Calculated properties

| compound | system | theory | computed minimum direct G0W0 band gap without excitonic effects [eV] |
|---|---|---|---|
| cristobalite-type boron phosphate | gap: G0W0 | G0W0 from r2SCAN | 11.52 |